{"compound": "CuAl2", "space_group": "I4/mcm", "system": "He migration by the interstitial mechanism, at the highest saddle for diffusion along [001], He next to 4 Al and 4 Cu", "method": "r2SCAN", "QTAIM atomic charge q(He) [e]": -0.14, "He Bader volume [Å3]": 6.3}
{"compound": "attack of H₃PO₄ on Si(OH)₃-OGa(OH)₂(H₂O) (a cluster representing gallium silicate) that breaks the Si–O bond in water", "system": "plus 3 explicit H2O, etchant conc. 1 M, proceeding associatively", "method": "r2SCAN-D4/SMD//B3LYP-D4", "remark": "this method missed its lab check; the metal has fewer neighbors than in many solids, so may react far more easily than its film; the metal may hold too few waters; forms with a further bridge, which can be much lower, were left out", "Gibbs free energy of activation ΔG‡ at 25 °C for the greatest climb from the reactants or any previously reached minimum [kJ/mol]": 54.9, "common logarithm of the transition-state theory (TST) rate per bond per second in 1 molar etchant at 25 °C": 3.2}
{"compound": "uncovered (111) face of iridium", "system": "C atom (in C4CrO4; bonded to O and Cr; one of 3 alike) of reacted Cr(CO)6 (split into C4CrO4 (on Ir) and 2 × CO (on Ir)), adsorption density 0.98 nm⁻²", "method": "RPBE ΔSCF on r2SCAN+rVV10 geometries", "remark": "not checked against measurements; other products may be lower", "C 1s CLS with the bare substrate's work function added, vs. gaseous Cr(CO)₆ (C site bonded to O and Cr) [eV]": -2.71}
{"compound": "polar orthorhombic (Pca21) HfO₂ with Pb on 3.12% of the cation sites and compensating vacancies on 1.56% of the O sites", "system": "stress-free, single Hf₃₁PbO₆₃ special quasirandom structure, collective polarization reversal through the Pbcm intermediate with oxygen crossing the cation planes", "method": "r2SCAN+rVV10", "remark": "this method missed its lab check; real films switch at far lower fields", "ideal coercive field from the steepest point of the switching energy profile, forward [MV/cm]": 16.8, "intrinsic coercive field for backward switching, from the steepest slope of the energy path [MV/cm]": 16.8}
{"compound": "gaseous MoO2Cl2(OH2)", "system": "name: aquadichlorodioxomolybdenum", "method": "ωB97M-V//ωB97X-D3(BJ)", "Mo(4d) character of the attached electron's orbital after anion fragmentation [%]": 60, "Cl(3p) character of the attached electron's orbital after anion fragmentation [%]": 18, "O(2p) character of the attached electron's orbital after anion fragmentation [%]": 16, "proportion of the fragmented anion's extra-electron orbital not accounted for by shells occupied in the isolated atoms [%]": 5, "⟨r²⟩^(1/2) of the extra electron's orbital in the dissociated anion [Å]": 1.6}
{"compound": "AlN(101̄0) surface with each top-layer Al capped by one NH₂ and each top-layer N by one H", "system": "band of the symmetric C-H stretch of CH3 bonded to C (3 modes per cell) at the reacting site after the step N-H* + Hf(NEtMe)4 → N-Hf(NEtMe)3* + HNEtMe, 0.9 nm² per periodic cell", "method": "PBEsol", "remark": "the product may have lower forms", "harmonic vibrational frequency (intensity-weighted average) [cm⁻¹]": 2940}
{"compound": "w-Al₀.₇₅Sc₀.₂₅N with 6.25% Ge and 2.08% compensating vacancies on the cation sublattice", "system": "zero stress, one Al₃₂Sc₁₂Ge₃N₄₈ special quasirandom structure (SQS)", "method": "r2SCAN+rVV10", "remark": "this method missed its lab check", "thickness-extensional coupling factor squared, k_t² [%]": 15.1}
{"compound": "gaseous WOI2⁻", "system": "doublet, anion of: diiodooxotungsten", "method": "B2GP-PLYP-D3(BJ)//ωB97X-D3(BJ)", "Eel(quartet) − Eel(doublet) [eV]": 0.42}
{"compound": "the reaction MoO(PhEt)* → MoO* + PhEt* on Mo(110)", "system": "PhEt: ethylbenzene", "method": "r2SCAN+rVV10//rev-vdW-DF2", "remark": "this method puts whole depositions too far uphill", "reaction energy at infinite separation of the adsorbed species [eV]": 0.30}
{"compound": "SiMe3(NMe2) adsorbed on Si(100)-(2×1), with one F on each dimer atom", "system": "coverage 0.85 per nm², intact", "method": "rev-vdW-DF2//r2SCAN+rVV10", "remark": "not checked against measurements", "adsorption energy, negative when adsorption is favourable [eV]": -0.54}
{"compound": "wurtzite GaN", "space_group": "P63mc", "system": "Nb on Ga's site, net spin 1 μB at charge +1 and 2 μB at charge 0", "method": "HISS", "remark": "such barriers missed their lab check, and real ones can be far lower", "classical electron-capture energy barrier from the crossing of the configuration-coordinate curves, initial charge +1 [eV]": 0.00, "nonradiative electron capture barrier in the Marcus approximation, charge state +1 before capture [eV]": 0.00, "Marcus barrier for hole capture in charge state 0 [eV]": 2.41}
{"compound": "gas-phase reaction Ni(dmap)2 → Ni(dmap) + dmap", "system": "dmap: 1-dimethylamino-2-propoxo", "method": "a collision-limit estimate on PBE0-D3(BJ)", "remark": "not checked against measurements; a ground state's spin is unsure", "log10 of an upper bound on the high-pressure rate constant in s⁻¹ at 200 °C": -22.8, "log10 of an upper bound on the high-pressure rate constant in s⁻¹ at 300 °C": -14.9, "log10 of an upper bound on the high-pressure rate constant in s⁻¹ at 400 °C": -9.3}